{"compound": "CsRbHf6O13", "space_group": "Cm", "system": "temperature: 300", "method": "Boltzmann equation in r2SCAN", "lattice thermal conductivity (κ_xx + κ_yy + κ_zz)/3 at room temperature (r2SCAN, BTE) [W/mK]": 4.10, "κ_lat along the lowest-conductivity axis (T = 300 K, r²SCAN) [W/mK]": 2.25, "κ_ph anisotropy (most conductive over least conductive direction) at room temperature in r2SCAN": 2.7, "mean fractional phonon linewidth ⟨Γ/ω⟩ at room temperature from r²SCAN [%]": 1.8, "off-diagonal fraction κ_OD/κ_L at room temperature (BTE, r2SCAN) [%]": 7.59}
{"compound": "La2CuThO6", "space_group": "P4/mmm", "system": "temperature: 300", "method": "Boltzmann equation in r2SCAN", "remark": "without scattering by spins", "lattice thermal conductivity (κ_xx + κ_yy + κ_zz)/3 at room temperature (r2SCAN, BTE) [W/mK]": 7.06, "κ_lat along the lowest-conductivity axis (T = 300 K, r²SCAN) [W/mK]": 4.35, "κ_ph anisotropy (most conductive over least conductive direction) at room temperature in r2SCAN": 1.9}